First-principles data

## RhY$_{6}$Te$_{2}$ (P31m, #157), neutral tellurium interstitial, 27-atom cell
r²SCAN results
DOS within ~0.4 eV of E$_{F}$: 0.741 states/eV per atom

## NiCo$_{2}$Ru (P-6m2, #187), iron-for-ruthenium substitution, 1 in 9
PBEsol results
DOS within ~0.4 eV of E$_{F}$: 1.265 states/eV per atom
spin polarisation near the Fermi level: -25.10 %
largest single-site spin moment (m$_{max}$): 1.775 μ_B

## Cu$_{6}$Pd$_{6}$Ca (C2/m, #12), neutral vacancy on the copper sublattice (site 1 of 2), 26-atom cell
r²SCAN results
remark: doubtful: the average over energy may be far from the value at the Fermi level itself, and can even change the other way
DOS within ~0.4 eV of E$_{F}$: 0.395 states/eV per atom

## Al$_{4}$RhRu$_{3}$ (I4/mmm, #139)
r²SCAN results
DOS within ~0.4 eV of E$_{F}$: 0.575 states/eV per atom

## A15 IrCr$_{3}$, magnesium-for-iridium substitution, 25% Mg
LDA results
DOS within ~0.4 eV of E$_{F}$: 1.186 states/eV per atom

## Ga$_{2}$Mg$_{5}$ (C2/c, #15)
HSE12s results
DOS within ~0.4 eV of E$_{F}$: 0.292 states/eV per atom

## NiZr$_{6}$Si$_{5}$ (Amm2, #38), middle pair
PBEsol results
DOS within ~0.4 eV of E$_{F}$: 0.575 states/eV per atom

## Fe4CoGe2 (R-3m), neutral Ge-on-Fe antisite (next to 1 Co, 9 Fe and 4 Ge), 28-atom cell
HSEsol results
remark: doubtful: the cells may be in different spin or electronic states, so their differences needn't come from the stated change
DOS within ~0.4 eV of E$_{F}$: 0.307 states/eV per atom
spin polarisation near the Fermi level: -31.24 %
total spin moment m$_{s}$ of the cell: 45.81 μ_B

## Ni$_{2}$PdSi$_{4}$ (R-3m, #166), gallium-for-silicon substitution (9-fold site), 1 in 16
PBEsol results
DOS within ~0.4 eV of E$_{F}$: 0.286 states/eV per atom

## HgLiCsF$_{6}$ (P312, #149), neutral fluorine interstitial, 27-atom cell
r2SCAN+SOC results
remark: doubtful: the cells may differ in a second way, such as a distortion that only some of them made, so their differences needn't come from the stated change
DOS within ~0.4 eV of E$_{F}$: 0.415 states/eV per atom

## Mo$_{3}$ZrS$_{6}$Te$_{2}$ (P3m1, #156)
HSE06 results
DOS within ~0.4 eV of E$_{F}$: 0.152 states/eV per atom

## Sn$_{2}$PdRh$_{3}$La$_{2}$ (P3m1, #156), aluminum-for-tin substitution (next to 3 Pd and 3 Rh), 1 in 8
LAK results
DOS within ~0.4 eV of E$_{F}$: 0.546 states/eV per atom

## NiCoTa$_{4}$ (Cmme, #67)
r²SCAN results
DOS within ~0.4 eV of E$_{F}$: 0.855 states/eV per atom

## La8As4PSe3 (R-3m), K substituting for La (next to 3 As and 3 Se), 1 in 16
PBEsol results
DOS within ~0.4 eV of E$_{F}$: 0.283 states/eV per atom

## MgHf2Pd9 (P4/mmm), neutral Pd-on-Hf antisite, 24-atom cell
HISS results
DOS within ~0.4 eV of E$_{F}$: 0.362 states/eV per atom

## NiRhYB$_{2}$C (I-4m2, #119), neutral rhodium-on-nickel antisite, 30-atom cell
PBEsol results
DOS within ~0.4 eV of E$_{F}$: 0.235 states/eV per atom

## PtYSi (Pnma, #62)
r²SCAN results
DOS within ~0.4 eV of E$_{F}$: 0.370 states/eV per atom

## TiTa$_{2}$SiC$_{4}$ (P3m1, #156), tungsten-for-tantalum substitution (site 1 of 2), 1 in 8
MS1 results
DOS within ~0.4 eV of E$_{F}$: 0.392 states/eV per atom

## Nb$_{12}$TaSb$_{3}$ (Pmmm, #47), neutral antimony-on-niobium antisite (site 2 of 5), 32-atom cell
r2SCAN+SOC results
remark: doubtful: the average over energy may be far from the value at the Fermi level itself, and can even change the other way
DOS within ~0.4 eV of E$_{F}$: 0.674 states/eV per atom

## FeTaGe (P6$_{3}$mc, #186), molybdenum-for-tantalum substitution, 1 in 12
r2SCAN+rVV10 results
DOS within ~0.4 eV of E$_{F}$: 0.466 states/eV per atom
spin polarisation near the Fermi level: -33.97 %
total spin moment m$_{s}$ of the cell: 18.61 μ_B
largest single-site spin moment (m$_{max}$): 1.931 μ_B

## RhIrY$_{2}$ (P4/mmm, #123), neutral yttrium-on-iridium antisite, 32-atom cell
r2SCAN+SOC results
DOS within ~0.4 eV of E$_{F}$: 0.447 states/eV per atom

## Ga$_{4}$Co$_{2}$Zr$_{3}$ (P-6, #174), neutral gallium-on-cobalt antisite (next to 3 Ga and 6 Zr), 27-atom cell
r2SCAN+rVV10 results
DOS within ~0.4 eV of E$_{F}$: 0.386 states/eV per atom

## Ga$_{2}$IrHf$_{5}$ (Fmmm, #69), neutral vacancy on the iridium sublattice, 32-atom cell
HISS results
DOS within ~0.4 eV of E$_{F}$: 0.670 states/eV per atom

## Al$_{4}$AgNi$_{3}$ (P4/mmm, #123), cobalt-for-nickel substitution (site 1 of 2), 1 in 12
r2SCAN+rVV10 results
DOS within ~0.4 eV of E$_{F}$: 0.384 states/eV per atom